Calculated properties

- KFeS2 in C2/c: r2SCAN one-dimensional rms displacement of K atoms at 0 K 0.071 angstrom, one-dimensional rms displacement of Fe atoms at 0 K 0.048 angstrom, one-dimensional rms displacement of S atoms at 0 K 0.061 angstrom